Simulation summary

When alpha-NaAlO2 is calculated with WC, the enthalpy of formation is -2.6 eV per atom. Experiment gives NaAlO2 (Pna21) a formation enthalpy of -273 kcal/mol (298 K).
We ran r2SCAN meta-GGA on monoclinic InAlGaAs2P (#8) and found that its enthalpy of formation is -0.5 eV per atom.
We ran DFT-LDA on monoclinic MgHgTe2 (#8) and found that its enthalpy of formation is -0.5 eV per atom.
We ran rVV10 on Ba2ScAsS5O (I4mm) (remark: doubtful: it includes the strain energy of another functional's geometry) and found that its enthalpy of formation is -1.6 eV per atom.
When tetragonal Pb2SSe (#122) is calculated with r²SCAN+rVV10, the enthalpy of formation is -0.4 eV per atom.
We ran GGA-PBEsol on KBaHf2O6 (Fm-3m) and found that its enthalpy of formation is -3.0 eV per atom.
We ran MS-PBEl on orthorhombic NbW3Si8 (#47) and found that its enthalpy of formation is -0.3 eV per atom.
When monoclinic AuP2 (#14) is calculated with PET-MAD-S 1.6 (machine-learned potential), the enthalpy of formation is -0.1 eV per atom.
We ran r²SCAN+SOC on orthorhombic Hf2W2N3 (#44) and found that its enthalpy of formation is -0.9 eV per atom.
When LiLuRuH6 (F-43m) is calculated with r²SCAN+D3(BJ)-ATM, the enthalpy of formation is -0.6 eV per atom.
When L12 NiAu3 is calculated with HSE06 hybrid DFT (remark: doubtful: it includes the strain energy of another functional's geometry), the enthalpy of formation is 0.1 eV per atom.
We ran vdW-DF-C09 on tetragonal Zn4S2SeTe (#121) and found that its enthalpy of formation is -0.6 eV per atom.
We ran BLYP on tetragonal Ca2AgSn (#123) (remark: doubtful: it includes the strain energy of another functional's geometry) and found that its enthalpy of formation is -0.5 eV per atom.
We ran rev-vdW-DF2 on tetragonal YSc2Ni3 (#123) and found that its enthalpy of formation is -0.5 eV per atom.
We ran HSE06 hybrid DFT on tetragonal Bi2MoO6 (#121) and found that its enthalpy of formation is -1.4 eV per atom.
When rhombohedral Ag3NbSe3Te (#160) is calculated with WC, the enthalpy of formation is -0.3 eV per atom.
We ran r2SCAN meta-GGA on orthorhombic CsRbPbBrI3 (#44) and found that its enthalpy of formation is -1.5 eV per atom.
We ran r2SCAN meta-GGA on trigonal HfZrRuN3 (#156) and found that its enthalpy of formation is -1.2 eV per atom.
We ran MACE-MPA-0+D3(BJ) (machine-learned potential) on Si2Sb2TeSe5 (P1) and found that its enthalpy of formation is -0.3 eV per atom.
When YTiPdCu (F-43m) is calculated with SevenNet-0 (machine-learned potential), the enthalpy of formation is -0.3 eV per atom.
We ran MACE-MPA-0 (machine-learned potential) on rhombohedral MnNi2Zn4 (#166) and found that its enthalpy of formation is -0.1 eV per atom.
When tetragonal La4Y2SnSiC2 (#139) is calculated with GGA-PBEsol, the enthalpy of formation is -0.4 eV per atom.
When orthorhombic Li2TlCl3 (#71) is calculated with GGA-PBEsol, the enthalpy of formation is -1.6 eV per atom.
When rhombohedral Cs4ZnSb2 (#166) is calculated with PET-MAD-S 1.6 (machine-learned potential), the enthalpy of formation is -0.6 eV per atom.